Calculated properties

Hf3N4 (Pnma, No. 62) was studied in DFT-r2SCAN, where its density equals 11.85 g/cm³ and its cohesive energy equals 7.36 eV/atom. Measurements on Hf3N4 (cubic (c-Hf3N4), I-43d) find a density of 13.06 g/cm³.
K2ScCuP2 (P-4m2, No. 115) was studied in r²SCAN+rVV10, where its net magnetic moment equals 0.00 μB/atom.
Within DFT-r2SCAN, Rh3Cu (P4/nmm) is found to have a net magnetic moment of 0.00 μB/atom.
Within DFT-PBEsol, the (11-20) surface plane of CaRh3Zn2 (P6/mmm, No. 191) is found to have a surface energy of 1.64 J/m2.